formula; symmetry; system; theory; remark; result
Ge3S5Te; P3m1; on the lattice of Hf3S5Te; r²SCAN+rVV10; -; "⟨d_NN⟩ 2.530 angstrom; d_avg (Ge site to first-shell neighbours) 2.495 angstrom"
SrCuInS3; Cmcm; -1.5% uniaxial strain along [001]; MACE-MPA-0+D3(BJ) (machine-learned potential); -; atomic volume 20.1 Å³/atom
Ag3CuS2; I41/a; -; PBEsol+D3(BJ); doubtful: it includes the strain energy of another functional's geometry; E_f -0.02 eV per atom
Ti4Si3Ge; P2/m; -; r²SCAN+rVV10; doubtful: it includes the strain energy of another functional's geometry; E_f -0.54 eV per atom
Sc2ZrCo3; P4/mmm; -; vdW-DF-cx; doubtful: it includes the strain energy of another functional's geometry; E_f -0.38 eV per atom
ThCr2Si2-type NpCo2Si2; -; -; DFT (PBEsol); -; atomic volume 14.0 Å³/atom
SrIrNi; Imma; -; AM05; -; mean density of states in a window of roughly ±0.2 eV centred on E_F 0.747 states/eV per atom
C8H4N2Se2; P2_1/c; at 1.5 GPa; HSE06+D3; -; "unit-cell parameter a 3.910 angstrom; c-axis lattice parameter 7.014 angstrom; theoretical density 2.567 g cm⁻³; ⟨d_NN⟩ 1.279 angstrom; shortest N–X distance (X in the first shell) 1.282 angstrom; d_max from N to its first coordination shell 1.381 angstrom"
CoPtNiGa; P4/nmm; -; HISS; -; magnetization M 0.60 μ_B/atom
LiBGeO4; I-4; +0.5% biaxial strain in the (110) plane; DFT (PBEsol); without LO-TO splitting; highest-frequency Γ mode without LO–TO splitting 921 cm⁻¹
Mo3VS8; P6_3/mmc; -; MS-PBEl; -; mean density of states in a window of roughly ±0.4 eV centred on E_F 0.325 states/eV per atom
MgRh4Al3; Cmmm; -; HSE06 hybrid DFT; doubtful: it includes the strain energy of another functional's geometry; E_f -1.26 eV per atom
Co3AgAl4; P4/mmm; at 6 GPa; AM05; -; mean density of states in a window of roughly ±0.2 eV centred on E_F 0.476 states/eV per atom
Fe9Al2Ga; C2/m; C2/m order; r2SCAN meta-GGA; -; "mean density of states in a window of roughly ±0.4 eV centred on E_F 0.757 states/eV per atom; spin polarization ratio near the Fermi energy -52.56 %; largest local spin magnetic moment μ_spin 2.504 μ_B"
Zr2FeIr2CoGa2; P-4m2; -; r2SCAN meta-GGA; doubtful; atomic volume 15.2 Å³/atom
LaAu4Cd3; P4/mmm; -; BLYP; -; mean density of states in a window of roughly ±0.2 eV centred on E_F 0.406 states/eV per atom